First-principles data

Formula & Symmetry & System & Method & Remark & Result \\
\hline
amorphous In-Ga-Zn oxide (In:Ga:Zn = 4:1:1) & - & Ga atom (bonded to 4 O; 2.48 Å from the defect) at interstitial H (charge -1; as a hydroxyl; nearest metals Ga at 2.5 Å, Ga at 2.5 Å, In at 2.6 Å, In at 2.7 Å and In at 2.8 Å) & r2SCAN meta-GGA & such values missed their lab check; a learned potential made the glass; the structure isn't a minimum in HSE06; metals trap two of the electrons, and in HSE06 such forms are almost never as stable as charge +1 & C_Q(⁷¹Ga) 24.1 MHz; quadrupolar asymmetry parameter ηQ 0.51 \\
InSb (F-43m) with Ge on 3.12% of the In sites (4.5×10²⁰ cm⁻³) & - & periodic array of neutral dopants, at the undoped r2SCAN+rVV10 lattice, no spin-orbit coupling & HSE06 on r2SCAN geometries & not checked against measurements & VBM energy of the doped crystal relative to the pristine VBM, after alignment at the host cores -0.033 eV; Bloch character retained by the valence band edge 99 %; proportion of the VBM wavefunction residing on Ge 0.4 %; conduction-band shift ΔEc relative to the undoped crystal, aligned at the host cores -0.252 eV; spectral weight retained by the conduction band edge 78 %; CBM weight on Ge 5.8 % \\
beta-Si3N4 & P63/m & Os on Si's site, charge -1, spin 1/2, about Cs symmetry, nucleus: Os with 5 N at 1.89 to 2.46 Å, part of the defect and with the most spin & PBEsol on HSE06 geometries & transition-metal guests' couplings missed their lab check; the orbital term is left out, and may be large; the isotropic part lacks core polarization & axial part b of the ¹⁸⁹Os hyperfine interaction (A∥ = a_iso + 2b) 77.1 MHz \\
cubic diamond (C) & - & substitutional Os impurity (Os_C), charge -1, spin 1/2, about C3v symmetry, nucleus: C with 4 C at 1.49 to 1.56 Å, 2.7 Å from the atom with the most spin, mean of 3 alike & r2SCAN on HSE06 geometries & - & ∫(ρ↑ − ρ↓) dV over the atom's Voronoi cell 0.018 electrons \\
bixbyite In2O3 & No. 206 & substitutional C on the O site (C_O), charge +3, spin 1/2, about C1 symmetry, nucleus: In with 5 O at 2.09 to 2.14 Å, 3.64 Å from the atom with the most spin & PBEsol on HSE06 geometries & this charge is never the stable one; the isotropic part lacks core polarization & A_iso(¹¹⁵In) 137 MHz; b(¹¹⁵In) (A∥ = a + 2b) 0.83 MHz \\
a-InGaZnO (In:Ga:Zn = 1:1:4) & - & Ga atom (with a share of the trapped electrons; neighbours O at 1.81, 1.84 and 1.87 Å; nearest metal In at 2.65 Å; 2.96 Å from the defect) at interstitial H (charge -1; as a hydroxyl; nearest metals Zn at 2.5 Å, Zn at 2.7 Å, Zn at 2.8 Å, Zn at 2.8 Å and Ga at 3.0 Å) & HSE06 on r2SCAN geometries & such values missed their lab check; a learned potential made the glass; metals trap two of the electrons, and in HSE06 such forms are almost never as stable as charge +1 & C_Q(⁷¹Ga) 17.3 MHz; quadrupolar asymmetry parameter ηQ 0.71 \\
Al dangling bond (backed by three N) with added NH2 near the interface of Si3N4 on the polar faces of Al0.25Ga0.75N & - & 0.7 Å into the Al0.25Ga0.75N from interface 1, the metal face, (0001), of Al0.25Ga0.75N against Si3N4 & r2SCAN meta-GGA & one site in one model; its depth differs with its charge; this method missed its lab check & N–H separation at charge state 0 1.013 Å; nitrogen–hydrogen harmonic stretching wavenumber, charge state 0 3437 cm⁻¹; anharmonic N–H stretch-mode frequency at charge state 0 3240 cm⁻¹; harmonic N–²H stretching frequency, charge state 0 2511 cm⁻¹; anharmonic ν(N-D), q = 0 2406 cm⁻¹ \\
O at an interstitial site in amorphous In-Zn oxide (In:Zn = 2:1 at. ratio) & - & at a site where it rests at charge 0 as a peroxide ion, with O bonded to In at 2.26 Å, In at 2.31 Å, In at 2.34 Å, and O bonded to In at 2.22 Å, In at 2.33 Å, Zn at 2.47 Å & HSE06 (relaxed in HSE06) & a learned potential made the glass; not checked against measurements, and a related check on crystals missed; one site in one model; includes a lasting rearrangement of the glass & effective Hubbard correlation energy U of the defect -0.68 eV \\
Ge & No. 227 & Au replacing Ge at a full screw dislocation, Burgers vector 1/2⟨110⟩, line along ⟨110⟩, core structure: glide set, reconstructed with a double period, one defect per 16.1 Å of line & r2SCAN meta-GGA & - & shortest interatomic distance to Au at the core in charge state -1 2.46 Å; Löwdin Q(Au), core site, charge state -1 0.67 e; distance of the lowest-energy site from the dislocation core centre, charge state -1 3.0 Å; Voronoi excess volume, before segregation, of its most favourable core site at charge -1 5.4 % \\
Si & - & substitutional S impurity complexed with a substitutional Se impurity (S_Si–Se_Si), charge +1, spin 1/2, about C3v symmetry, nucleus: Se with 3 Si at 2.41 Å, part of the defect, 4.19 Å from the atom with the most spin & PBEsol on HSE06 geometries & probably depends on the cell's size; sensitive to the k-mesh; the isotropic part lacks core polarization; in a test radical the isotropic part was over 25% off the all-electron value & A_iso(⁷⁷Se) 422 MHz; ⁷⁷Se anisotropic HFCC A_dip (A∥ = A_iso + 2A_dip) 2.81 MHz \\
Ge4Se3S & P-1 & Re on Ge's site, an ordered alloy, on the 2i site with 1 S + 2 Se neighbours at a mean 2.53 Å & r2SCAN+rVV10 & - & d_min(Re–S), q = +1 2.39 Å; Re off-site displacement, q = +1 0.88 Å; d_min(Re–S), q = 0 2.41 Å; Re off-site displacement, q = 0 0.94 Å; d_min(Re–S), q = -1 2.47 Å; Re off-site displacement, q = -1 0.92 Å \\
V_O with added S near the a-Al2O3/a-InGaZnO4 interface & - & 2.4 Å into the amorphous InGaZnO4 from interface 1 & HSE06 hybrid DFT & one site in one model; the passivant doesn't stay bonded at the defect & total spin moment in charge state +6 0.00 μB; nearest-neighbour distance of the S atom (S–O), q = +6 1.508 Å; IAO partial charge on S (charge state +6) 1.69 e \\
ZnTe & F-43m & vacancy of Te, net spin 1 μB at charge +1 and 0 μB at charge 0 & HISS & one charge is never the lowest (negative U); one vibration describes it poorly; such values missed their lab check & energy of the effective phonon mode at charge +1, 1D configuration coordinate for the +1/0 transition 8 meV; HR factor, q = 0, starting at the q = +1 geometry 67; energy of the effective phonon mode at charge 0, 1D configuration coordinate for the +1/0 transition 20 meV; emission FWHM at 0 K for electron capture in charge state +1 0.12 eV \\
amorphous ternary oxide containing indium and gallium in a mole ratio of 1 to 2 & - & O atom (bonded to 3 Ga; 2.83 Å from the defect) at an O vacancy holding one H (charge +1; as H on metal; the missing O was bonded to 2 In and 2 Ga; nearest metals Ga at 1.9 Å, In at 2.1 Å, In at 2.3 Å, Ga at 2.5 Å and Ga at 3.7 Å) & LAK on r2SCAN geometries & such values missed their lab check; a learned potential made the glass; the structure isn't a minimum in HSE06 & ¹⁷O quadrupole coupling constant (C_Q) 4.06 MHz \\
CoCp2 adsorbed on bare RuAl(110) & - & coverage 1.00 per nm², intact & r2SCAN+rVV10 & partly dissociated, with a bond stretched by over 18%; at best metastable, as a reacted form is lower in r2SCAN+rVV10 & shortest bond from adsorbate C to surface Al 2.31 Å; largest adsorption-induced change in Co-C bond length 1.818 Å \\
Se-substituted polar orthorhombic ZrO2 (Pca2_1) with Se on 1.56% of the anion sites & - & stress-free, Zr32O63Se cell, uniform polarization reversal with the polar and spacer layers swapping roles & r2SCAN+rVV10 & not checked against measurements & polarisation switching barrier 53.5 meV per formula unit; energy difference between the reversed and initial states at fixed dopant positions 25.9 meV per formula unit; c-axis spontaneous polarization, half the polarization change on switching 51.9 μC/cm2 \\
I adatom on Ru(0001) precovered with 1.3 hexafluoroacetylacetonate per nm² & - & 1.59 nm² cell, hfac: hexafluoroacetylacetonate & rev-vdW-DF2 & this method missed its lab check on clean surfaces; the clean surface's cell may differ in width & change in adsorption energy relative to the clean surface (positive = weaker binding) -0.03 eV \\
amorphous Ga-Zn oxide (Ga:Zn = 1:2) & - & Zn atom (bonded to 4 O; 3.08 Å from the defect) at interstitial H (charge +1; as a hydroxyl; nearest metals Ga at 2.2 Å, Ga at 2.4 Å, Zn at 2.5 Å, Zn at 2.7 Å and Zn at 2.9 Å) & r2SCAN meta-GGA & such values missed their lab check; a learned potential made the glass & ⁶⁷Zn quadrupole coupling constant (C_Q) 21.5 MHz; quadrupolar asymmetry parameter ηQ 0.39 \\
a-InGaZnO (In:Ga:Zn = 1:3:6) & - & O atom (bonded to 2 Ga and 1 Zn; 3.70 Å from the defect) at interstitial H (charge +1; as a hydroxyl; nearest metals Ga at 2.4 Å, Ga at 2.5 Å, Zn at 2.6 Å, Zn at 2.7 Å and Ga at 2.9 Å) & HSE06 on r2SCAN geometries & such values missed their lab check; a learned potential made the glass & ¹⁷O quadrupole coupling constant (C_Q) 5.42 MHz \\
polar orthorhombic (Pca21) ZrO2 with La on 6.25% of the cation sites and compensating vacancies on 1.56% of the O sites & - & (001) film at 0% biaxial strain, one quasi-random Zr30La2O63 cell, lowest unconstrained path found for polarization reversal in 32 formula units & r2SCAN+rVV10 & not checked against measurements & polarisation switching barrier 26.1 meV per formula unit \\
[Cu(C5H10NO2S)(H2O)2] in water & - & distorted tetrahedral, singlet, ligand bound by 1 amine N and 1 thioether S; ligand, in any protonation state: L-methioninate & ωB97M-V/SMD//B3LYP-D4 with no outer waters & - & HOMO energy level (E_HOMO) -7.956 eV; lowest unoccupied molecular orbital (LUMO) energy (state may be diffuse) 0.618 eV; gas-to-solution transfer energy (continuum solvent model) -170.7 kJ/mol; electric dipole moment 19.48 D \\
amorphous ternary oxide containing gallium and zinc in a mole ratio of 1 to 1 & - & O atom (bonded to 2 Ga and 1 Zn at 1.84 to 1.97 Å), defect-free, quenched sample 7 & r2SCAN with semicore states & such values missed their lab check; a learned potential made the glass & ¹⁷O quadrupole coupling constant (C_Q) 4.55 MHz \\
aqueous [TeO2F3(OH)]²⁻/[TeOF3(OH)]²⁻ couple (2 H⁺ and 2 e⁻ consumed, H2O released) & - & - & DLPNO-CCSD(T)/CBS//B3LYP-D4 plus ωB97M-V/SMD solvation with no outer waters & the same calculation in ωB97M-V/SMD missed its lab check; the method's mean absolute error on like measurements is 0.29 V & standard half-cell reduction potential versus SHE 0.95 V \\
O_i near the interfaces of the HfO2/SiO2/Si(110) stack & - & 1.1 Å into the amorphous SiO2 from interface 1, the upper (110) face of Si against SiO2, bonded to 2 Si at charge 0, bonded to 2 Si at charge -2, Fermi level at the VBM of Si, against O2 molecules & HISS & one site in one model; the defect moves or rebonds away from this site; not checked against measurements & formation energy (q = 0) -4.42 eV \\